First-principles data

amorphous Si2N2O terminated with 1.7 NH2, 3.4 OH and 3.4 NH per nm², surface N atom (bonded to 2 H, and to O of the adsorbate; donating an H bond to O; 0.7 Å above the adsorbate-free surface's top heavy atom) beside reacted O3 (split into O2 (on Si) and H2NO (with NH2 from the slab, with no bond to the surface)), adsorbate coverage of 0.85 per nm² / r²SCAN ΔSCF on r²SCAN+rVV10 geometries (remark: its lab check passed, but had no case like this; one small patch, and a learned potential made the glass; the surface is metastable, as it has a lower form; other products may be lower) / initial-state part of the N 1s shift (relative to the substrate's own line): 3.86 eV
hydroxylated hexagonal La2O3(0001) (10.0 OH/nm²), N atom (in C12H29N3Ta; bonded to 2 C and Ta; one of 2 alike) of the adsorbed product of the step O-H* + Ta(NtBu)(NEt2)3 → O-Ta(NtBu)(NEt2)2* + HNEt2, adsorbate coverage of 0.83 per nm² / r²SCAN ΔSCF on r²SCAN+rVV10 geometries (remark: not checked against measurements; one of several forms of this termination; the surface is metastable, as it has a lower form; the product may have lower forms) / initial-state part of the N 1s shift (relative to N bonded to 2 C and Ta in gaseous Ta(NtBu)(NEt2)3): -0.77 eV